Computed values

| Crystal | Case | Method | Remark | net Bader charge of the molybdenum atom in the ground state [e] | Mo Bader charge (core-hole state, incl. hole charge) [e] |
|---|---|---|---|---|---|
| Mo(110) with half a monolayer of O adsorbed at three-fold hollows in a (2×1) pattern | surface Mo atom (bonded to O and 10 Mo, and to 2 Si of the adsorbate; 1.0 Å below the adsorbate-free surface's top heavy atom) beside intact adsorbed Si2H6, adsorption density 0.89 nm⁻² | r2SCAN on r2SCAN+rVV10 geometries | partly dissociated, with a bond stretched by over 18% | 0.43 | -0.08 |